| crystal | system | method | result |
|---|---|---|---|
| the reactant complex of the gas-phase protolysis TaBr2F3 + HF → TaBrF4 + HBr | singlet | ωB97X-D3(BJ) | Ta-Br distance (bond that the reaction breaks) 2.52 Å; Ta-Br Mayer bond order (bond that the reaction breaks) 0.96; H-F distance (bond that the reaction breaks) 0.95 Å; H-F Mayer bond order (bond that the reaction breaks) 0.89; Ta-F distance (bond that the reaction forms) 2.39 Å; Ta-F Mayer bond order (bond that the reaction forms) 0.23 |
| gas-phase reaction TaI₅ + HBr → TaBrI₄ + HI | - | ωB97X-D3(BJ) | Ta-Br distance (new bond in the first product) 2.46 Å; Ta-Br Mayer bond order (new bond in the first product) 1.15; Hirshfeld charge on the Ta in the first product 0.36 e; H-I distance (new bond in the second product) 1.61 Å; H-I Mayer bond order (new bond in the second product) 0.99 |
| saddle point for the gas-phase TaH₂Br₃ + AlH₃ → TaH₃Br₂ + AlH₂Br ligand-exchange reaction | step 1 of 2 on the singlet surface | ωB97X-D3(BJ) | Ta-Br distance (bond that the reaction breaks) 2.50 Å; Ta-Br Mayer bond order (bond that the reaction breaks) 0.96; Al-H distance (bond that the reaction breaks) 1.72 Å; Al-H Mayer bond order (bond that the reaction breaks) 0.40; Ta-H distance (bond that the reaction forms) 1.88 Å; Ta-H Mayer bond order (bond that the reaction forms) 0.50 |